O vacancy with 2 N in place of 2 O beside it near the interface of monoclinic HfO2(001) on amorphous SiO2, 0.2 Å from interface 1 in m-HfO2
functional: TASK
remark: one site in one model; a metastable level in HSE06; involves a charge at which two N have bonded as N2 or its anion; a nearby site is lower; a lower state of another sort isn't counted; the defect moves or rebonds away from this site; includes a wider rearrangement of the stack; the same calculation in HSE06 missed its lab check
transition level above valence band of monoclinic HfO2 (+4/+3): 1.41 eV